First-principles data

orthorhombic In$_{3}$PAs$_{2}$ (C222, no. 21) by hybrid DFT (HSE06) (remark: doubtful: it includes the strain energy of another functional's geometry) → energy relative to the C2221 order 1.162 meV/atom